We ran HSE03 on Hf_Zr× in HfTiZr₂O₈ (space group No. 111) (24 atoms per supercell) and found that its calculated widest gap near the Fermi level is 4.704 eV and its calculated gap between filled and empty levels is 4.704 eV.